DFT results

A vacancy of Ga next to a vacancy of N in wurtzite GaN (P63mc) (charge +2, spin 1, about Cs symmetry, nucleus: N with 3 Ga at 1.87 to 1.89 Å, 3.39 Å from the atom with the most spin) was studied in r2SCAN on HSE06 geometries, where its quadrupole coupling eQVzz/h of ¹⁴N equals -0.28 MHz and its net spin on the atom (in its Voronoi cell) equals 0.213 electrons.
Within r2SCAN on HSE06 geometries, a Si vacancy in beta-Si3N4 (P63/m) (charge -1, spin 1/2, about C1 symmetry, nucleus: N with 2 Si at 1.63 Å, 3.18 Å from the atom with the most spin) is found to have a quadrupole coupling eQVzz/h of ¹⁴N of 0.76 MHz and a net spin on the atom (in its Voronoi cell) of 0.049 electrons.